Simulation summary

compound & space group & system & theory & result \\
\hline
Nd3UO6Cl3 & P63/m & - & r2SCAN & electron density of states mass 4.5 m_e; effective density of conduction states at 300 K 2.4e+20 per cm³; distance to the next conduction band 0.00 eV; hole mass 1.3 m_e; hole density of states mass 1.2 m_e; effective density of valence states at 300 K 3.5e+19 per cm³ \\
triclinic O9YZr4 & #1 & - & r2SCAN & elastic constant (C24) 9.1 GPa; elastic constant (C25) 12.4 GPa; elastic constant (C26) -28.1 GPa; elastic constant (C34) -17.8 GPa; elastic constant (C35) 9.0 GPa; elastic constant (C36) 9.3 GPa \\
Ag2Sn3Br8 & C2/m & - & r2SCAN+rVV10 & energy above hull 51 meV/atom; cohesive energy 2.86 eV/atom; density 4.86 g/cm³; formation energy with spin-orbit coupling -0.649 eV/atom \\
monoclinic GaI3NaTl & #11 & - & r2SCAN+rVV10 & nearest neighbours (Ga–Ga) 2.76 Å; nearest neighbours (Ga–I) 2.78 Å; nearest neighbours (Na–I) 3.10 Å; nearest neighbours (Tl–I) 3.38 Å \\
tetragonal TaTi2Zn & #123 & - & r2SCAN & mean Bader charge (Ti) 0.93 e; mean Bader charge (Ta) -0.87 e; mean Bader charge (Zn) -0.98 e \\
antiperovskite Co3InN & - & - & r2SCAN+SOC & orbital moments (spins along a, Co) 0.014 μB; orbital moments (spins along a, N) 0.004 μB \\
RbKAgBr3 & P21/m & - & r2SCAN+rVV10 & volume 34.9 Å³ per atom \\
tetragonal CaMg6O8V & #123 & - & r2SCAN+U & shear modulus 119 GPa; Young's modulus 285 GPa; Poisson ratio 0.20; density 3.77 g/cm³; hydrostatic bulk modulus 158 GPa; universal anisotropy index 0.01 \\
tetragonal GeRh2V & #139 & - & r2SCAN & electrons per atom (filled shells, Ge 4p) 2.9; band centre from the Fermi level (filled shells, Ge 4p) -4.52 eV \\
monoclinic MgO8V4 & #5 & - & r2SCAN+U shifted to the HSE06 gap & refractive index at 589 nm (at 19° from c) 2.58; refractive index at 589 nm (at 25° from a) 3.12; refractive index at 589 nm (along b) 3.30 \\
triclinic C20H16ClNO & #2 & - & r2SCAN+rVV10 & energy of formation -0.06 eV per atom \\
orthorhombic PtRh & #59 & - & r2SCAN & absorption of a small sphere in water (400 to 700 nm) 7.8 μm²/μm³; absorption of a small sphere in water (700 to 1350 nm) 1.5 μm²/μm³ \\
tetragonal FeV2W & #123 & - & r2SCAN & volume 13.6 Å³ per atom \\
filled skutterudite As12CeOs4 & - & 189Os Mössbauer spectrum & r2SCAN & isomer shift against a source of ¹⁸⁹Ir (Os) 0.46 mm/s \\
hexagonal B2LaNi8Zr & #191 & - & r2SCAN & interband ε2 (0.5 eV) 85; interband ε2 (0.75 eV) 60; interband ε2 (1 eV) 59; interband ε2 (1.25 eV) 38; interband ε2 (1.5 eV) 35; interband ε2 (2 eV) 25 \\
rhombohedral AcClFI & #160 & - & r2SCAN shifted to the HSE06 gap+SOC & onset of direct absorption at 1 per μm 4.42 eV; calculated onset above band gap 0.08 eV; onset of direct absorption at 10 per μm 5.46 eV; direct absorption at 589 nm 0.00 per μm; efficiency of an ideal solar cell 0.5 μm thick by direct absorption 0.0 % \\
rhombohedral Cu2Ge2Li3 & #166 & - & r2SCAN & states at the Fermi level 0.23 per eV per atom \\
rhombohedral B2Ba3Ni7 & #166 & - & r2SCAN & electrons per atom (filled shells, Ba 5p) 5.9; band centre from the Fermi level (filled shells, Ba 5p) -13.61 eV; electrons per atom (filled shells, Ni 3d) 8.9; band centre from the Fermi level (filled shells, Ni 3d) -1.86 eV; electrons per atom (filled shells, B 2p) 2.9; band centre from the Fermi level (filled shells, B 2p) -3.95 eV \\
rhombohedral Ba3LiO6Ta & #167 & - & r2SCAN & field gradient Vzz (Li) -0.10 ×10²¹ V/m²; field gradient's asymmetry (Li) 0.00; quadrupole coupling size (Li) 0.096 MHz; highest NQR line (Li) 0.048 MHz; field gradient Vzz (Ba) 11.0 ×10²¹ V/m²; field gradient's asymmetry (Ba) 0.88 \\
monoclinic Co2NbSn2Ta & #6 & - & r2SCAN & mean Bader basin volume (Ta) 15.9 Å³; mean Bader basin volume (Nb) 15.5 Å³; mean Bader basin volume (Co) 15.5 Å³; mean Bader basin volume (Sn) 20.8 Å³ \\
orthorhombic PVZr & #62 & - & r2SCAN & elastic constant (C44) 137 GPa; elastic constant (C55) 106 GPa; elastic constant (C66) 156 GPa \\
orthorhombic CaGa2Y3 & #26 & - & r2SCAN & elastic constant (C44) 36.0 GPa; elastic constant (C55) 44.2 GPa; elastic constant (C66) 29.4 GPa \\
monoclinic CLa4Zn & #15 & - & r2SCAN & net moment 0.01 μB per atom \\
tetragonal BaCaMo2O8 & #119 & - & r2SCAN & electrons per atom (filled shells, Ba 5p) 5.9; band centre from the valence band top (filled shells, Ba 5p) -8.99 eV; electrons per atom (filled shells, Mo 4d) 3.4; band centre from the valence band top (filled shells, Mo 4d) -3.21 eV; electrons per atom (filled shells, O 2p) 4.9; band centre from the valence band top (filled shells, O 2p) -1.51 eV \\